DFT results

When S substituting for As in LiRaAgAs2 (I-4m2) (1 in 10) is calculated with r²SCAN+SOC, the density of states within about 0.4 eV of the Fermi level is 0.202 states/eV per atom.

When Ta substituting for Mo (site 1 of 3) in W2Mo5C7 (P-6m2) (6.67% Ta) is calculated with MGGAC, the density of states within about 0.4 eV of the Fermi level is 0.213 states/eV per atom.

We ran PBEsol on TaIrRhZn (I-4m2) and found that its density of states within about 0.4 eV of the Fermi level is 0.307 states/eV per atom, its shear modulus (Hill average) is 99.01 GPa, its Young's modulus (Hill average) is 263.5 GPa, its elastic constant C11 is 331.7 GPa, its elastic constant C12 is 204.0 GPa and its elastic constant C13 is 228.3 GPa.

When Co1 Fe2 Ni1 (#187) is calculated with r2SCAN, the density of states within about 0.4 eV of the Fermi level is 0.908 states/eV per atom, the spin polarisation near the Fermi level is -70.05 % and the largest spin moment on one atom is 2.778 μB.

When a neutral Nb-on-Si antisite in NbNi2Si2 (I4/mmm) (25-atom cell) is calculated with HSE06, the density of states within about 0.4 eV of the Fermi level is 0.316 states/eV per atom.

When a neutral Hf vacancy (site 2 of 2) in Hf4ZnC2Sb (P-6m2) (32-atom cell) is calculated with SG4, the density of states within about 0.4 eV of the Fermi level is 0.465 states/eV per atom.

When Ca2 Cu3 Ga2 (#12) is calculated with r2SCAN, the density of states within about 0.4 eV of the Fermi level is 0.426 states/eV per atom.

We ran HSE06 on a neutral missing Y atom (v_Y) (4-fold site) in In1 S2 Y4 (#11) (28-atom host supercell) and found that its density of states within about 0.4 eV of the Fermi level is 0.466 states/eV per atom.

We ran HISS on Ge1 La6 S2 Te3 (#12) and found that its density of states within about 0.4 eV of the Fermi level is 0.361 states/eV per atom.

We ran PBEsol on As4 Ba4 Mn3 N2 Ni1 (#1) (remark: doubtful) and found that its density of states within about 0.4 eV of the Fermi level is 0.505 states/eV per atom, its spin polarisation near the Fermi level is 2.25 % and its largest spin moment on one atom is 2.083 μB.

When a neutral missing C atom (Va_C) in C1 Ge1 V2 (#160) (28-atom host supercell) is calculated with r²SCAN+rVV10, the density of states within about 0.4 eV of the Fermi level is 0.600 states/eV per atom.

We ran HISS on LaPtGe3 (P2/m) and found that its density of states within about 0.4 eV of the Fermi level is 0.241 states/eV per atom.

We ran HSE06 on Ta at the Hf position (Ta_Hf) in Cu1 Hf1 Zr2 (#123) (on 1 of 8 sublattice sites) and found that its density of states within about 0.4 eV of the Fermi level is 0.672 states/eV per atom.

When PtNi3Si5 (P3m1) is calculated with r2SCAN, the density of states within about 0.4 eV of the Fermi level is 0.277 states/eV per atom.

We ran HSE06 on a neutral Mo antisite on the W site (Mo_W) in ordered W0.25Mo0.75C (#31) (32-atom host supercell) and found that its density of states within about 0.4 eV of the Fermi level is 0.154 states/eV per atom.

When a neutral missing Co atom (v_Co) (site 2 of 2) in Co1 Mg1 (#227) (24-atom host supercell) is calculated with HSE12s, the density of states within about 0.4 eV of the Fermi level is 0.340 states/eV per atom, the spin polarisation near the Fermi level is -16.31 %, the net spin moment of the cell is 21.28 μB and the largest spin moment on one atom is 2.382 μB.

We ran vdW-DF-C09 on 6H-BaFeO3 (P63/mmc) and found that its density of states within about 0.4 eV of the Fermi level is 0.245 states/eV per atom, its spin polarisation near the Fermi level is -67.12 % and its largest spin moment on one atom is 3.508 μB.

When Ni1 Pt4 Ru1 Si4 (#6) is calculated with HSE06, the density of states within about 0.4 eV of the Fermi level is 0.313 states/eV per atom.

When Pt substituting for Rh in TaRh2Zn (I4/mmm) (1 in 16) is calculated with HSE06, the density of states within about 0.4 eV of the Fermi level is 0.261 states/eV per atom.

We ran r²SCAN+SOC on Lu at the Y position (Lu_Y) in Pt1 Rh1 Si2 Y1 (#67) (on 1 of 6 sublattice sites) and found that its density of states within about 0.4 eV of the Fermi level is 0.320 states/eV per atom.

When Ta at the Nb position (Ta_Nb) in Co5 Nb1 (#216) (on 1 of 4 sublattice sites) is calculated with AM05, the density of states within about 0.4 eV of the Fermi level is 1.456 states/eV per atom, the spin polarisation near the Fermi level is -61.37 %, the net spin moment of the cell is 23.19 μB and the largest spin moment on one atom is 1.572 μB.

When YScB4 (P6/mmm) is calculated with r2SCAN, the density of states within about 0.4 eV of the Fermi level is 0.286 states/eV per atom.

When Rh1 Ru15 (#38) is calculated with HISS, the density of states within about 0.4 eV of the Fermi level is 0.635 states/eV per atom.

When HfNb3WC5 (R3m) is calculated with rev-vdW-DF2, the density of states within about 0.4 eV of the Fermi level is 0.327 states/eV per atom.